First-principles data

Compound	Case	Functional	Remark	Result
amorphous Ga-Zn oxide (Ga:Zn = 5:1)	O atom (bonded to 3 Ga and 1 Zn at 1.89 to 2.27 Å), defect-free, quenched sample 7	r2SCAN with semicore states	such values missed their lab check; a learned potential made the glass	¹⁷O quadrupolar coupling constant C_Q 4.28 MHz
cyclo[CH(SiH$_3$)CHCHCHCH] on ZrSi$_2$(021) with Si termination (cell axes ordered c < a < b)	-	r2SCAN+rVV10//rev-vdW-DF2	the same calculation in rev-vdW-DF2 missed its lab check	adsorption energy, with more negative values meaning stronger binding -1.54 eV; formation energy referenced to gas-phase SiH$_4$, CH$_4$ and H$_2$ 5.22 eV
2H-AlN	substitutional vanadium on the Al site, charge -1, spin 3/2, about C1 symmetry, nucleus: Al with 4 N at 1.83 to 1.91 Å, 3.11 Å from the atom with the most spin	r2SCAN on HSE06 geometries	the isotropic part lacks core polarization	²⁷Al Fermi contact coupling A$_{iso}$ 6.22 MHz; ²⁷Al dipolar hyperfine coupling b (A$_∥$ = a$_{iso}$ + 2b) -0.56 MHz
(101) surface of α-cristobalite SiO$_2$ with a single-silanol density of 4.9 nm⁻²	O atom (bonded to W; one of 2 alike) of intact adsorbed WO2Cl2, coverage 0.61 per nm²	r2SCAN ΔSCF on r2SCAN+rVV10 geometries	its lab check passed, but had no case like this	O 1s core-level binding energy (CLBE, from the surface's pre-adsorption vacuum level, aligned to one measured peak) 537.29 eV; O 1s binding energy shift relative to the substrate peak -0.68 eV; O 1s CLS in the initial-state approximation, relative to the substrate peak 0.60 eV; final-state term of ΔE$_B$(O 1s) relative to the substrate peak -1.28 eV